Calculated properties

formula & symmetry & theory & Debye temperature from elastic constants [K] \\
\hline
marcasite-type ruthenium diarsenide & - & r²SCAN & 488.7 \\
Ge7Si3 & R3m & PET-OMAD-S (machine-learned potential) & 365.1 \\